DFT results

We ran r2SCAN on B2 YbAg and found that its rms displacement along one axis at 298 K (Yb) is 0.107 Å and its rms displacement along one axis at 298 K (Ag) is 0.134 Å.

When Ba2YCr3O7 (Pmmm) is calculated with r2SCAN+U, the rms displacement along one axis at 298 K (Ba) is 0.073 Å, the rms displacement along one axis at 298 K (Y) is 0.065 Å, the rms displacement along one axis at 298 K (Cr) is 0.061 Å and the rms displacement along one axis at 298 K (O) is 0.079 Å.

We ran r2SCAN+U on mullite-type LaMn2O5 and found that its rms displacement along one axis at 298 K (La) is 0.064 Å, its rms displacement along one axis at 298 K (Mn) is 0.060 Å and its rms displacement along one axis at 298 K (O) is 0.074 Å.

When MnSc2Se4 (C2/m) is calculated with r2SCAN, the rms displacement along one axis at 298 K (Mn) is 0.113 Å, the rms displacement along one axis at 298 K (Sc) is 0.092 Å and the rms displacement along one axis at 298 K (Se) is 0.088 Å.